At the rev-vdW-DF2//r²SCAN+rVV10 level, the reaction Hf(OtBu)4 → Hf(OtBu)3* + OtBu* (Hf(OtBu)4 = tetrakis(tert-butoxo)hafnium) at a full inhibitor layer of butanal (bound by butanal → C4H7O* + ½ H2; 4.0 per nm²), less one molecule per cell, on clean W(110) (1.48 nm² supercell) (remark: not checked against measurements; from a constrained structure, not a true saddle) shows a transition-state level, with the zero of energy at the separated reactants of 2.30 eV, an activation energy from the adsorbed state of 3.25 eV and a change in transition-state energy on inhibition, inhibited minus uninhibited, most favourable site on each surface of 4.53 eV.
According to ωB97M-V//r²SCAN+rVV10, the reaction O-H* + Hf(OtBu)4 → O-Hf(OtBu)3* + tBuOH (Hf(OtBu)4 = tetrakis(tert-butoxo)hafnium) at a full inhibitor layer of butylphosphonic acid (bound by BuPO3H2 + OH* → PC4H10O3* + H2O; 3.4 per nm²) on amorphous SiO2 with 4.1 OH per nm² (1.45 nm² cell) (remark: not checked against measurements; from a constrained structure, not a true saddle; one patch of a glass that a learned potential made; other bonds change too; the slab has a lower form) has a transition-state level, with the zero of energy at the separated reactants of 5.32 eV.
At the rev-vdW-DF2//r²SCAN+rVV10 level, the reaction [C2H5O]* + MoO2Cl2 → Cl* + [C2H5O]MoO2Cl at a full inhibitor layer of ethanol (bound by EtOH + OH* → C2H5O* + H2O; 5.9 per nm²) on amorphous HfO2 film surface with an areal OH density of 6.7/nm² (1.19 nm² supercell) (remark: not checked against measurements; from a constrained structure, not a true saddle; one patch of a glass that a learned potential made; the constraint may raise the top) shows a transition-state level, with the zero of energy at the separated reactants of 0.06 eV and an activation energy from the adsorbed state of 0.52 eV.
According to optB88-vdW//r²SCAN+rVV10, the reaction [C2F3O2]* + HfCp(NMe2)3 → NMe2* + [C2F3O2]Hf(C5H5)(NMe2)2* (HfCp(NMe2)3 = (cyclopentadienyl)tris(dimethylamido)hafnium) at a full inhibitor layer of CF3COOH (bound by CF3COOH → C2O2F3* + ½ H2; 6.3 per nm²) on bare Ru(0001) (1.57 nm² cell) (remark: not checked against measurements; a surface atom is drawn up, over an unknown barrier; from a constrained structure, not a true saddle; its electronic state is in doubt) has a transition-state level, with the zero of energy at the separated reactants of 7.15 eV.
At the rev-vdW-DF2//r²SCAN+rVV10 level, the reaction N-H* + Ru(EtCp)2 → N-Ru(EtCp)* + EtCpH (Ru(EtCp)2 = bis(ethylcyclopentadienyl)ruthenium) at a full inhibitor layer of hexafluoroacetylacetone (enol) (bound by Hhfac + NH2* → C5HO2F6* + NH3; 1.7 per nm²), less one molecule per cell, on NH2/NH-terminated amorphous Si3N4 (4.3 NH2/nm², 4.3 NH/nm²) (1.16 nm² supercell) (remark: not checked against measurements; its edge-sharing tetrahedra may be unusually reactive; one patch of a glass that a learned potential made; the slab has a lower form) shows a transition-state level, with the zero of energy at the separated reactants of 1.47 eV, an activation energy from the adsorbed state of 2.55 eV, a change in transition-state energy on inhibition, inhibited minus uninhibited, most favourable site on each surface of -0.15 eV, a reaction energy before product desorption, relative to the separated reactants of 0.57 eV and an E(separated products) − E(separated reactants) of 1.85 eV.
According to ωB97M-V//r²SCAN+rVV10, the reaction O-H* + SiH(NMe2)3 → O-SiH(NMe2)2* + HNMe2 (first ligand exchange) on hydroxylated α-Al2O3(0001) surface (15.3 bridging OH nm⁻²) (1.37 nm² surface cell) (remark: r2SCAN+rVV10 missed its lab check on barriers) has a ΔE‡ measured from the infinitely separated reactants of 0.60 eV and a backward barrier from the adsorbed products of 1.81 eV.
According to optB88-vdW//r²SCAN+rVV10, the reaction Mo(NtBu)2(NMe2)2 → Mo(NtBu)2(NMe2)* + NMe2* (Mo(NtBu)2(NMe2)2 = bis(tert-butylimido)bis(dimethylamido)molybdenum) at a full inhibitor layer of aniline (bound by aniline → C6H6N* + ½ H2; 4.5 per nm²) on clean TiN(100) (1.78 nm² supercell) (remark: not checked against measurements; from a constrained structure, not a true saddle) has a transition-state level, with the zero of energy at the separated reactants of 4.58 eV and a change in transition-state energy on inhibition, inhibited minus uninhibited, most favourable site on each surface of 7.20 eV.